Simulation summary

RuNi$_{2}$Al$_{3}$ in #164 was studied in DFT (LDA), where its volume equals 12.0 Å3/atom.
Within optB88-vdW, HfAlSi in #43 is found to have a volume of 17.6 Å3/atom.
Within MACE-MPA-0 (machine-learned potential), aluminum diboride in #191 (-1% uniaxial strain along [0001]) is found to have an energy difference ΔE with respect to the unstrained lattice of 0.757 meV/atom and a longitudinal stress in uniaxial tension (+) or compression (−) of -2.937 GPa.
Within PBEsol+SOC, LaBiFe$_{2}$O$_{6}$ in #155 is found to have a D(E) averaged from about 0.4 eV below to about 0.4 eV above E$_{F}$ of 0.588 states/eV per atom, a largest local magnetic moment (spin contribution) of 3.218 μB and a maximum absolute m$_{orb}$ over all atomic sites of 0.063 μB.
Zr$_{4}$NbV$_{3}$W$_{4}$ in #10 was studied in PET-OMAD-S (machine-learned potential), where its volume equals 17.5 Å3/atom.
Within HISS, Pd$_{5}$Sn in #12 is found to have a calculated band gap of 0.00 eV.
Ti$_{3}$ZnAl$_{2}$ in #65 was studied in r²SCAN+SOC, where its volume equals 15.7 Å3/atom.
Within DFT (r2SCAN), Zr$_{3}$W$_{3}$Ge$_{2}$Si in #189 is found to have a ρ$_{calc}$ of 10.76 g/cm^3, an average nearest-neighbor distance of 2.653 Å, a lattice parameter a of 7.138 Å, a unit cell dimension c of 3.494 Å and an average Zr-site bond length (13 nearest neighbors) of 3.020 Å.
Within WC, Zr$_{2}$Ir in #140 (+4.5% shear strain between [100] and [001]) is found to have a D(E) averaged from about 0.2 eV below to about 0.2 eV above E$_{F}$ of 1.112 states/eV per atom.
ZnGePAs in #9 was studied in WC (remark: doubtful), where its effective mass of electrons equals 0.06 m0.
Within DFT (r2SCAN), Na$_{2}$Li$_{2}$TiO$_{4}$ in #12 (remark: doubtful) is found to have an effective mass of electrons of 1.88 m0.
Nb2CoIr in P4/mmm was studied in DFT (LDA), where its volume equals 14.4 Å3/atom.
Li2Tl2STe3 in C2 (+1% biaxial strain in the (001) plane, other dimensions held) was studied in DFT (r2SCAN), where its energy difference ΔE with respect to the unstrained lattice equals 1.193 meV/atom and its average in-plane normal stress (+ tensile, − compressive) equals 0.597 GPa.
Ti4SiC3 in Pm-3m was studied in PET-MAD-S 1.6 (machine-learned potential), where its G$_{Hill}$ equals 157.4 GPa, its E$_{VRH}$ equals 374.3 GPa, its max. Γ phonon freq. (computed cell) equals 649.6 cm^-1, its formation energy referenced to the Fm$\bar{3}$m phases of TiC and TiSi equals 343.3 meV/atom, its ν$_{VRH}$ equals 0.189 and its polycrystalline longitudinal elastic wave velocity v$_{l}$ equals 9.516 km s⁻¹.
Within GW (G0W0@PBEsol), Na2InGaS4 in I-4 is found to have a calculated minimum direct energy gap of 3.629 eV.
Within DFT (LDA), Zr$_{2}$NbVN$_{4}$ in #25 is found to have a D(E) averaged from about 0.2 eV below to about 0.2 eV above E$_{F}$ of 0.567 states/eV per atom.
Within DFT (r2SCAN), InAlP2 in P-4m2 (+1% biaxial strain in the (110) plane) is found to have a volume of 23.1 Å3/atom.
Within DFT-PBEsol, SrAgO$_{2}$ in #123 is found to have a volume of 14.5 Å3/atom.
Within DFT (r2SCAN), CdHg$_{2}$Te$_{3}$ in #156 is found to have a lattice parameter a of 4.647 Å, a unit cell dimension c of 11.37 Å, a ρ$_{calc}$ of 7.002 g/cm^3 and an average nearest-neighbor distance of 2.842 Å.
Within HSE12, Cs$_{2}$VF$_{4}$ in #139 is found to have a net spin moment of 0.00 μB/atom.
TaW in #11 was studied in hybrid DFT (HSE06), where its volume equals 16.8 Å3/atom.
BaPt$_{2}$Al$_{2}$ in #139 was studied in r²SCAN+SOC, where its D(E) averaged from about 0.2 eV below to about 0.2 eV above E$_{F}$ equals 0.431 states/eV per atom.
YLuInO2 in I4mm was studied in MACE-MPA-0 (machine-learned potential), where its B$_{0}$ equals 53 GPa.
Ag$_{2}$CuSbTe$_{4}$ in #121 was studied in PET-OMat-S (machine-learned potential), where its formation energy from the elements equals -0.05 eV atom⁻¹.